Simulation summary

CsRb3Mg4P4 in I4mm / PET-OMat-S (machine-learned potential) / transverse wave speed c_T in a polycrystalline solid 2.314 km/s / θ_D from elastic constants 249.8 K
Rh2ZnB in Cmcm, (110) surface, 11.2 Å film / PBEsol / workfunction 4.36 eV